Computed values

Within r2SCAN, SnTa2MoSe3S3 (P6_3) is found to have a static dielectric constant of 21.8.
Within HSE06, Ti2PoO6 (Pbcn) is found to have a static dielectric constant of 147.6.
Within PBE0, fluorite CaF2 is found to have a static dielectric constant of 7.6. Measurements on it find a static permittivity of 6.64 (303 K).
Within r2SCAN, Si3C4 (Pna2_1) is found to have a static dielectric constant of 11.7.
Within r2SCANh, Zn10Si9As4P12Te4 (I-4) is found to have a static dielectric constant of 11.2.
α-Bi2O3 (P2_1/c) was studied in r2SCANh, where its static dielectric constant equals 29.9. Experiment gives Bi2O3 (P21/c) a static permittivity of 18.2 (298 K, at 2 MHz).
Hf2TiO6 (P2_1/c) was studied in r2SCAN, where its static dielectric constant equals 22.3.
Within r2SCAN0, H-type La2Si2O7 is found to have a static dielectric constant of 12.9.